First-principles data

With r2SCAN meta-GGA, we obtain for Ti2NiAl (P4/mmm) an unscreened plasma frequency of 3.67 eV, a √⟨v_F²⟩ of 3.57 ×10⁵ m/s, an interconnect figure of merit ρλ of 14.0 ×10⁻¹⁶ Ω m², a minimum plasma frequency of 2.80 eV, a largest principal value of ωp of 4.03 eV and a resistivity scaling figure of merit ρλ for the best axis of 11.1 ×10⁻¹⁶ Ω m².

Calculations on Au2AgIn (Fm-3m) with r2SCAN meta-GGA yield an unscreened plasma frequency of 8.47 eV, a √⟨v_F²⟩ of 13.9 ×10⁵ m/s and an interconnect figure of merit ρλ of 9.55 ×10⁻¹⁶ Ω m².

Calculations on NiRhPt6 (P4/mmm) with r2SCAN meta-GGA yield an unscreened plasma frequency of 6.14 eV, a √⟨v_F²⟩ of 4.34 ×10⁵ m/s, an interconnect figure of merit ρλ of 6.52 ×10⁻¹⁶ Ω m², a minimum plasma frequency of 5.64 eV, a largest principal value of ωp of 6.37 eV and a resistivity scaling figure of merit ρλ for the best axis of 6.08 ×10⁻¹⁶ Ω m².

Calculations on ordered BaPd2Sb1.5P0.5 (P-4m2) with r2SCAN meta-GGA yield an unscreened plasma frequency of 3.94 eV, a √⟨v_F²⟩ of 4.98 ×10⁵ m/s, an interconnect figure of merit ρλ of 18.1 ×10⁻¹⁶ Ω m², a minimum plasma frequency of 1.58 eV, a largest principal value of ωp of 4.69 eV and a resistivity scaling figure of merit ρλ for the best axis of 12.9 ×10⁻¹⁶ Ω m².

Calculations on Y6SnSb2 (P-62m) with r²SCAN+rVV10 yield an unscreened plasma frequency of 2.00 eV, a √⟨v_F²⟩ of 2.54 ×10⁵ m/s, an interconnect figure of merit ρλ of 34.4 ×10⁻¹⁶ Ω m², a minimum plasma frequency of 1.47 eV, a largest principal value of ωp of 2.78 eV and a resistivity scaling figure of merit ρλ for the best axis of 18.9 ×10⁻¹⁶ Ω m².

With r2SCAN meta-GGA, we obtain for MgAu2Zn4 (R-3m) an unscreened plasma frequency of 7.72 eV, a √⟨v_F²⟩ of 12.1 ×10⁵ m/s, an interconnect figure of merit ρλ of 10.5 ×10⁻¹⁶ Ω m², a minimum plasma frequency of 5.87 eV, a largest principal value of ωp of 8.49 eV and a resistivity scaling figure of merit ρλ for the best axis of 9.03 ×10⁻¹⁶ Ω m².

Calculations on Y2Ni5Pt5 (Pmmm) with r2SCAN meta-GGA yield an unscreened plasma frequency of 4.32 eV, a √⟨v_F²⟩ of 4.07 ×10⁵ m/s, an interconnect figure of merit ρλ of 12.4 ×10⁻¹⁶ Ω m², a minimum plasma frequency of 3.72 eV, a largest principal value of ωp of 5.06 eV and a resistivity scaling figure of merit ρλ for the best axis of 9.27 ×10⁻¹⁶ Ω m².

Calculations on ScMg2Ge (P4/mmm) with r2SCAN meta-GGA yield an unscreened plasma frequency of 4.82 eV, a √⟨v_F²⟩ of 7.04 ×10⁵ m/s, an interconnect figure of merit ρλ of 15.5 ×10⁻¹⁶ Ω m², a minimum plasma frequency of 4.32 eV, a largest principal value of ωp of 5.05 eV and a resistivity scaling figure of merit ρλ for the best axis of 14.6 ×10⁻¹⁶ Ω m².